* LiCuAl2S4 (space group I-4): r²SCANh computed electronic band gap 3.5 eV
* Ca1 K2 O4 Si1 (space group Pca2₁): DFT-HSE06 computed electronic band gap 5.3 eV
* Al16 Cu1 Li15 O32 (space group P2): DFT-HSE06 computed electronic band gap 4.0 eV
* Ag1 Na1 S3 Si1 (space group C222₁): r²SCAN+rVV10 computed electronic band gap 2.5 eV
* Ag1 Cu3 I4 (space group I4̄2m): DFT-r2SCAN computed electronic band gap 1.5 eV
* Cu3In2 (space group P-3m1): DFT-r2SCAN computed electronic band gap 0.0 eV
* Ge1 Si3 (space group P4̄m2): DFT-HSE06 computed electronic band gap 0.9 eV
* I6 Li2 Pa1 (space group Pnma): DFT-HSE06 computed electronic band gap 3.2 eV
* Ge1 H2 O6 Te1 (space group P1): r²SCAN+rVV10 computed electronic band gap 3.1 eV
* Cu1 Nb7 O21 Sc1 Tc1 (space group P1): DFT-HSE06 computed electronic band gap 2.1 eV
* chalcopyrite-ordered InGaAs₂: DFT-HSE06 computed electronic band gap 0.8 eV; vs expt.: Ga0.5In0.5As (alloy, F-43m): band gap 0.72 eV (polycrystal, 300 K, direct, n = 5e16 to 2.5e18 cm-3, photoconductivity)
* Be2V2O7 (space group C2/c): r²SCAN+rVV10 computed electronic band gap 2.3 eV
* Be24 Ge1 Te32 Zn7 (space group Cm): r²SCANh computed electronic band gap 1.7 eV
* MgZn2BeTe4 (space group Pc): DFT-HSE06 computed electronic band gap 2.8 eV
* Al2 As1 Be1 Sb1 Te1 (space group P3m1): G0W0 with spin-orbit coupling computed electronic band gap 1.3 eV
* Al1 Cu1 P2 Se6 (space group R3): vdW-DF3-opt2 computed electronic band gap 1.2 eV
* Cu1 O3 Sc1 Zn1 (space group R3m): DFT-HSE06 computed electronic band gap 3.0 eV
* Al1 Ca1 O4 Y1 (space group Pnma): DFT-HSE06 computed electronic band gap 5.6 eV
* Hf2N2Te (space group P42/mmc): HSEsol computed electronic band gap 1.2 eV
* Cd1 Ge1 Hg1 S4 (space group Pc): HSE06+D3 computed electronic band gap 2.4 eV
* La2Ta2O7Cl2 (space group C2/m): DFT-r2SCAN computed electronic band gap 3.4 eV
* NaBi3O3SICl (space group Pmma): r²SCAN+rVV10 computed electronic band gap 0.0 eV
* Al8 Cd1 Ga8 Mg6 Mn1 O32 (space group P1): DFT-HSE06 computed electronic band gap 2.9 eV
* Cs2 Ge1 Se4 Zn1 (space group C2): DFT-HSE06 computed electronic band gap 3.1 eV